[r²SCAN+D4] HgBrCl (Cmc21): net spin moment = 0.00 Bohr magnetons per atom
[r2SCAN] RbYbPt3 (P-3m1): net spin moment = 0.10 Bohr magnetons per atom